Within HSE06+SOC, the AlGaSb (31.25% Al)/InAsSb (31.25% Sb) heterojunction on a (001) InAs substrate is found to have a valence band offset of Al0.3125Ga0.6875Sb with respect to InAs0.6875Sb0.3125 of 0.155 eV and a calculated band gap of InAs0.6875Sb0.3125 of 0.099 eV.
the InAlN (25% In)/AlGaN (18.75% Al) heterojunction on a (0001) GaN substrate was studied in HSE06+SOC (remark: this method failed a lab check: barrier for holes), where its valence band offset of In0.25Al0.75N with respect to Al0.1875Ga0.8125N equals -0.165 eV.
Within HSE06+SOC, the AlGaN (6.25% Al)/InAlN (25% In) heterojunction on a (10−10) GaN substrate (remark: this method failed a lab check: barrier for holes) is found to have a valence band offset of Al0.0625Ga0.9375N with respect to In0.25Al0.75N of 0.270 eV.
GaN/In0.1875Al0.8125N on GaN(0001) was studied in HSE06+SOC (remark: this method failed a lab check: barrier for holes), where its valence band offset of GaN with respect to In0.1875Al0.8125N equals 0.381 eV.
Within HSE06+SOC, the InGaN (12.5% In)/GaN heterojunction on a (0001) GaN substrate (remark: this method failed a lab check: barrier for holes) is found to have a valence band offset of In0.125Ga0.875N with respect to GaN of 0.153 eV.
the In0.0625Al0.625Ga0.3125N/InAlN (31.25% In) heterojunction on a (0001) GaN substrate was studied in HSE06+SOC (remark: this method failed a lab check: barrier for holes), where its valence band offset of In0.0625Al0.625Ga0.3125N with respect to In0.3125Al0.6875N equals -0.210 eV.
Within HSE06+SOC, the SiSn (12.5% Sn)/Si0.34375Ge0.5625Sn0.09375 heterojunction on a (001) Ge substrate (remark: the electron barrier from the first layer into the second missed its lab check) is found to have a valence band offset of Si0.875Sn0.125 with respect to Si0.34375Ge0.5625Sn0.09375 of -0.290 eV and a calculated band gap of Si0.875Sn0.125 of 0.733 eV.
the InGaN (18.75% In)/AlGaN (56.25% Al) heterojunction on a (0001) GaN substrate was studied in HSE06+SOC (remark: this method failed a lab check: barrier for holes), where its valence band offset of In0.1875Ga0.8125N with respect to Al0.5625Ga0.4375N equals 0.507 eV.